We ran r2SCAN on the (11-20) surface of Mn3FeSi4 in R3 (ending in half a plane of Si over MnSi and, on the other side, ending in half a plane of Si over Si and FeSi) and found that its average surface energy is 1.87 J m-2 and its azimuthally averaged mean surface stress (tensile > 0) is 1.1 N/m.
When the (0001) surface of Y4MgAg2Zn in R-3m, no. 166 (Y-terminated, with Zn beneath and, on the other side, Ag-terminated, with Y beneath) is calculated with r2SCAN, the average surface energy is 1.12 J m-2 and the azimuthally averaged mean surface stress (tensile > 0) is 0.5 N/m.
When the (001) surface of KB5O7(OH)2·H2O in P21/c, no. 14 (H-terminated, with O (out of B2O), O2H (out of O3H), a half-occupied layer of O, O (out of O3H), B, B (out of BO), 2 B and O beneath, from the bulk band edges) is calculated with r²SCAN+rVV10, the IP is 8.36 eV.
We ran r2SCAN on the (011) surface of Yb8Si11 in Imm2 (ending in Yb over Si) and found that its vacuum work function is 3.53 eV.
We ran r2SCAN on a complex of a Si-on-Ga substitution and a Te-on-P substitution (Si_Ga–Te_P) in GaP and found that its association energy for (Si_Ga-Te_P)^•• from Si_Ga^• + Te_P^• (energy released on pairing) is -0.53 eV.
We ran r²SCAN+rVV10 with HSE06 band edges on Te vacancy in AgInGeTe4 in I-4 and found that its zero-phonon line (ZPL) for hole capture at q = -1 is 0.79 eV, its E_rel (h⁺ capture at q = -1) is 0.18 eV, its mean phonon energy of the q → q + 1 hole-capture transition with q = -1 is 12 meV, its lower bound to the Huang-Rhys S factor for hole capture at a centre in charge state -1 is 15.2, its classical activation energy for non-radiative capture of a hole by the defect with charge -1 is 0.51 eV and its emission peak energy for radiative hole capture in charge state -1 is 0.61 eV.
When a random alloy of IrAs1.5Sb1.5 in Im-3 is calculated with r2SCAN, the mean separation between nearest-neighbor iridium and arsenic atoms is 2.51 Å, the mean separation between nearest-neighbor iridium and antimony atoms is 2.59 Å, the mean nearest-neighbour As–As distance is 2.67 Å, the mean separation between nearest-neighbor arsenic and antimony atoms is 2.73 Å and the mean nearest-neighbour Sb–Sb distance is 2.83 Å.
We ran r2SCAN on the (101) surface of α-NbPd3 (terminated by a half-occupied layer of Pd, with Pd and Nb beneath) and found that its mean tensile surface stress (τ11 + τ22)/2 is 2.6 N/m.
When a vacancy on the O sublattice (V_O) in tetragonal BaTiO3 in P4mm, no. 99 (site 1b at 0.5 0.5 0.04, in the growth that favours it most) is calculated with r²SCAN with HSE06 band edges (remark: further charges may be stable; By its imaginary polar vibration the perfect crystal would distort at 0 K, and these numbers are for the undistorted form), the defect formation energy E^f for a mid-gap Fermi level is -2.71 eV.
When Fe on Sb's site in CdSbS2Cl in Pnma is calculated with DD-RSH-CAM, the (-/0) CTL above the VBM is 0.88 eV and the (-/0) CTL below the CBM is 1.77 eV.
We ran r²SCAN+rVV10 on the (100) surface of C28H28CdCl2N8 in P-1, no. 2 (terminated by a half-occupied layer of H, with CH, CH (out of C2H3Cl), C (out of 3 C), H, C, CH, 2 C (out of 3 C), CH2Cl (out of C2H3Cl), H, H, H, C2N2, a half-occupied layer of H and H beneath) and found that its γ_surf is 0.20 J m-2.
When a neutral vacancy on the La sublattice (V_La) in antiperovskite La3InN in Pm-3m, no. 221 (La-rich) is calculated with r²SCAN+rVV10, the defect formation energy without geometry optimisation is 3.33 eV.